Computed values

1. monoclinic Ga5N2As2Sb (Cm): DFT (r2SCAN) density of states within about 0.4 eV of the Fermi level 0.082 states/eV per atom
2. monoclinic BaAu12 (C2/m): OFR2 (remark: doubtful) density of states within about 0.4 eV of the Fermi level 0.244 states/eV per atom
3. tetragonal TiNbMo2Al12 (I4/mmm), neutral antisite Mo on the Al sublattice (next to 8 Al, 2 Nb and 2 Ti), 32-atom host supercell: hybrid DFT (HSE06) density of states within about 0.4 eV of the Fermi level 0.213 states/eV per atom
4. triclinic Ta6WC7 (P-1): DFT (PBEsol) (remark: doubtful: it relaxed to a cell whose proportions differ from the given one's by over 8%) density of states within about 0.4 eV of the Fermi level 0.339 states/eV per atom
5. triclinic Pt5Se6Te4 (P-1), neutral antisite Pt on the Te sublattice (site 1 of 2), 30-atom host supercell: r2SCAN+rVV10 density of states within about 0.4 eV of the Fermi level 0.246 states/eV per atom
6. monoclinic La4RhIn (C2/c): hybrid DFT (HSE06) density of states within about 0.4 eV of the Fermi level 0.791 states/eV per atom
7. tetragonal Ru3CoNi2Al6 (I4/mmm), neutral vacancy on the Al sublattice (14-fold site), 24-atom host supercell: DFT (r2SCAN) density of states within about 0.4 eV of the Fermi level 0.415 states/eV per atom
8. tetragonal Ta2NbW5 (P-4m2): r2SCAN+SOC density of states within about 0.4 eV of the Fermi level 0.528 states/eV per atom
9. TaCo2Al (Fm-3m), Pb substituting for Al, 1 in 8: hybrid DFT (HSE06) density of states within about 0.4 eV of the Fermi level 0.138 states/eV per atom, spin polarisation near the Fermi level 75.97 %, net spin moment of the cell 17 μB, largest spin moment on one atom 1.401 μB
10. Pt2CuAl (P4/mmm): optPBE-vdW density of states within about 0.4 eV of the Fermi level 0.227 states/eV per atom
11. Pt2Ni8Ga (C2/m): HISS density of states within about 0.4 eV of the Fermi level 0.263 states/eV per atom, spin polarisation near the Fermi level -13.48 %, largest spin moment on one atom 0.971 μB
12. tetragonal FePd5Sb (P4/mmm), Os replacing Fe, sublattice concentration 1/4: DFT (r2SCAN) density of states within about 0.4 eV of the Fermi level 0.486 states/eV per atom, spin polarisation near the Fermi level -17.97 %, largest spin moment on one atom 3.573 μB
13. rhombohedral Ba3CaSr4Cd8 (R3m): HISS density of states within about 0.4 eV of the Fermi level 0.728 states/eV per atom
14. La3BiO (R-3m), C substituting for O, 1 in 7: hybrid DFT (HSE06) density of states within about 0.4 eV of the Fermi level 0.812 states/eV per atom
15. rhombohedral BaAu2In (R-3m), neutral In interstitial, 32-atom host supercell: hybrid DFT (HSE06) density of states within about 0.4 eV of the Fermi level 0.477 states/eV per atom
16. NbIr3 (Pm-3m), Bi substituting for Ir, 1 in 24: optPBE-vdW density of states within about 0.4 eV of the Fermi level 0.471 states/eV per atom
17. rhombohedral Sb (R-3m): rMGGAC (remark: doubtful) density of states within about 0.4 eV of the Fermi level 0.122 states/eV per atom
18. tetragonal HfNb4N5 (I4/m): hybrid DFT (HSE06) density of states within about 0.4 eV of the Fermi level 0.253 states/eV per atom
19. monoclinic Au2CuSn4 (C2/m): SG4 density of states within about 0.4 eV of the Fermi level 0.373 states/eV per atom
20. trigonal Ta2WN3 (P3), neutral vacancy on the Ta sublattice (6-fold site), 36-atom host supercell: DFT (PBEsol) density of states within about 0.4 eV of the Fermi level 0.215 states/eV per atom
21. trigonal TaSi2 (P3212): hybrid DFT (HSE06) density of states within about 0.4 eV of the Fermi level 0.247 states/eV per atom
22. orthorhombic TiMo3S8 (Pmm2): DFT (LDA) density of states within about 0.4 eV of the Fermi level 0.315 states/eV per atom
23. orthorhombic W7Mo5 (Cmmm): r2SCAN+D3(BJ) density of states within about 0.4 eV of the Fermi level 0.510 states/eV per atom
24. monoclinic RhCuSe4 (P2/m), Mn replacing Cu, sublattice concentration 1/4: DFT (PBEsol) density of states within about 0.4 eV of the Fermi level 0.344 states/eV per atom, spin polarisation near the Fermi level -3.76 %, net spin moment of the cell 2.811 μB, largest spin moment on one atom 2.890 μB
25. trigonal Sc3GaCN (P-3m1), Hf replacing Sc (next to 3 C), sublattice concentration 1/18: HSE12s density of states within about 0.4 eV of the Fermi level 0.406 states/eV per atom
26. monoclinic MgSc2TaN4 (P2/m), neutral vacancy on the N sublattice (next to 2 Mg, 3 Sc and 1 Ta), 32-atom host supercell: r2SCAN-L density of states within about 0.4 eV of the Fermi level 0.195 states/eV per atom
27. hexagonal YCuSi (P63/mmc), neutral Y interstitial, 24-atom host supercell: hybrid DFT (HSE06) density of states within about 0.4 eV of the Fermi level 0.385 states/eV per atom
28. rhombohedral SrZn3Sb3 (R-3), neutral Zn interstitial, 28-atom host supercell: HSE12s density of states within about 0.4 eV of the Fermi level 0.208 states/eV per atom
29. hexagonal Nb4AlC3 (P63/mmc), Li replacing Al, 25% Li doping: r2SCAN+SOC density of states within about 0.4 eV of the Fermi level 0.314 states/eV per atom
30. orthorhombic WGe2 (Pnma): BEEF-vdW density of states within about 0.4 eV of the Fermi level 0.140 states/eV per atom
31. trigonal Mg3Y3RhPd2 (P31m), neutral Mg interstitial, 27-atom host supercell: DFT (r2SCAN) density of states within about 0.4 eV of the Fermi level 0.639 states/eV per atom
32. Ti6VMoC4 (R3m), neutral O interstitial, 24-atom cell: BLYP density of states within about 0.4 eV of the Fermi level 0.711 states/eV per atom